First-principles data

PBEsol ΔSCF on r2SCAN+rVV10 geometries gives a C atom (in a molecule with no bond to the surface; bonded to 4 C; C-C 1.53 to 1.54 Å) of intact adsorbed 2,2,6,6-tetramethyl-3,5-heptanedione (enol) on hydroxylated α-Al2O3(0001), with 15.3 bridging OH per nm² (coverage 0.73 per nm²) (remark: its lab check passed, but had no case like this) a C 1s binding energy (referenced to the vacuum level of the adsorbate-free surface, calibrated to one measured line) of 290.31 eV. PBEsol ΔSCF on r2SCAN+rVV10 geometries gives a C atom (in C4F5; bonded to 2 F and C; one of 2 alike) of reacted hexafluorobutadiene (split into C4F5 (on Hf and O) and F (on Hf)) on fluorinated monoclinic HfO2(001), with 7.6 bridging F per nm² (coverage 0.95 per nm²) (remark: its lab check passed, but had no case like this; one of several forms of this termination; the surface is metastable, as it has a lower form; other products may be lower) a C 1s binding energy (referenced to the vacuum level of the adsorbate-free surface, calibrated to one measured line) of 295.03 eV. PBEsol ΔSCF on r2SCAN+rVV10 geometries gives a C atom (bonded to 3 C) of intact adsorbed (1,5-cyclooctadiene)(ethylcyclopentadienyl)iridium on bare Ir(111) surface (coverage 0.63 per nm²) (remark: its lab check passed, but had no case like this; partly dissociated, with a bond stretched by over 18%; a charge-transfer final state, so the main line may lie higher) a C 1s binding energy (referenced to the Fermi level, calibrated to one measured line) of 283.46 eV. PBEsol ΔSCF on r2SCAN+rVV10 geometries predicts that a C atom (in C5HF6O2; bonded to H and 2 C) of reacted hexafluoroacetylacetone (enol) (split into C5HF6O2 (on Ga and N) and H (on N)) on bare GaN(10-10) (coverage 1.01 per nm²) (remark: its lab check passed, but had no case like this; other products may be lower) has a C 1s binding energy (referenced to the vacuum level of the adsorbate-free surface, calibrated to one measured line) of 289.48 eV. r2SCAN ΔSCF on r2SCAN+rVV10 geometries gives a C atom (bonded to O and Co, and to Ta of the surface; one of 4 alike) of intact adsorbed dicobalt hexacarbonyl tert-butylacetylene on clean, distorted cubic TaN(100) surface (coverage 0.65 per nm²) (remark: its lab check passed, but had no case like this; the thin slab distorts; the surface is metastable, as it has a lower form; a lower magnetic state wasn't used; partly dissociated, with a bond stretched by over 18%; the slab is probably too thin, so it may be 0.4 eV off) a C 1s binding energy (referenced to the Fermi level, calibrated to one measured line) of 285.02 eV. PBEsol ΔSCF on r2SCAN+rVV10 geometries gives a C atom (in CH2O2; bonded to H and 2 O, and to Si of the surface) of reacted HCOOH (inserted into a surface Si-Si bond) on NH₂/H-terminated Si(100)-(2×1) (one of each per dimer, all NH₂ on the same side of the dimer row) (coverage 0.85 per nm²) (remark: other products may be lower) a C 1s binding energy (referenced to the vacuum level of the adsorbate-free surface, calibrated to one measured line) of 291.28 eV. r2SCAN ΔSCF on r2SCAN+rVV10 geometries predicts that a C atom (bonded to H and 2 C) of intact adsorbed pyrrole on clean Ge(100)-p(2×2) surface with asymmetric dimers (coverage 0.78 per nm²) (remark: less sure, as electrons probably drifted into a level that the hole pulls down) has a C 1s binding energy (referenced to the vacuum level of the adsorbate-free surface, calibrated to one measured line) of 289.55 eV. HSE06 ΔSCF on r2SCAN+rVV10 geometries predicts that a C atom (in C4H13N2Si; bonded to 3 H and N; one of 4 alike) of the adsorbed product of the step O-H* + SiH(NMe2)3 → O-SiH(NMe2)2* + HNMe2 on monoclinic ZrO₂(1̄11) hydroxylated to 4.5 bridged OH groups/nm² (coverage 0.75 per nm²) (remark: its lab check passed, but had no case like this; the product may have lower forms) has a C 1s binding energy (referenced to the vacuum level of the adsorbate-free surface, calibrated to one measured line) of 290.87 eV.